Task: estimate the PET-MAD-S 1.6+D3(BJ) (machine-learned potential) result for In<sub>3</sub>GaTe<sub>2</sub>Se<sub>2</sub> (space group R3m) (+1.5% shear strain between [1-100] and [11-20]) (remark: without LO-TO splitting).
Answer: maximum zone-center phonon frequency (no LO-TO splitting) 248 1/cm

Q: What does DFT (r2SCAN) give for PbCdSn2Se4 (space group P2/m) (+1.5% uniaxial strain along [100])?
A: The lattice constant a is 7.411 Å, the lattice parameter b is 4.221 Å, the length of lattice vector c is 7.306 Å, the ρ is 6.732 g/cc, the average nearest-neighbor distance ⟨d<sub>NN</sub>⟩ is 2.964 Å and the smallest first-neighbour distance of tin is 2.960 Å.

Task: estimate the DD-r²SCANH result for Al<sub>2</sub>Se<sub>5</sub> (space group I4/m).
Answer: calculated bandgap energy 2.45 eV

Q: What does TM give for Ti4ZnInN2 (space group P-6m2)?
A: The mean atomic volume is 13.6 Å3/atom.

Task: estimate the PET-MAD-S 1.6 (machine-learned potential) result for Al<sub>2</sub>Ga<sub>2</sub>SnAs<sub>2</sub>Se (space group C2).
Answer: aggregate shear-wave velocity V<sub>S</sub> 2.701 km s⁻¹ and Debye temperature (elastic) 306.2 K

Task: estimate the hybrid DFT (HSE06) result for Ba<sub>2</sub>TaSnO<sub>6</sub> (space group Fm-3m).
Answer: bulk modulus B 143 GPa

Task: estimate the SevenNet-0 (machine-learned potential) result for Ga<sub>3</sub>AlPN<sub>3</sub> (space group Pm) (-0.8% uniaxial strain along [100]).
Answer: lowest Γ-point phonon frequency excluding acoustic modes (imaginary reported as negative) 91.27 1/cm

Q: What does PET-OMat-S (machine-learned potential) give for AlPd2Ga (space group Cmcm)?
A: The mean atomic volume is 14.8 Å3/atom.

Task: estimate the DFT (r2SCAN) result for MgLi<sub>2</sub>SnSe<sub>4</sub> (space group I-4).
Answer: hole conductivity effective mass (directional harmonic mean) 0.601 m0 and highest zone-center phonon frequency of the computed cell 340.3 1/cm

Q: What does r²SCAN+rVV10 give for AgTlSnCl<sub>5</sub>F (space group P1)?
A: The mean atomic volume is 25.8 Å3/atom.

Q: What does PBE0 give for Sr<sub>2</sub>SeH<sub>2</sub> (space group I4/mmm) (+4.5% shear strain between [110] and [001])?
A: The calculated bandgap energy is 3.82 eV.

Task: estimate the DFT (PBEsol) result for NiGe (nickel germanide) (space group P2<sub>1</sub>3).
Answer: bulk modulus B 156 GPa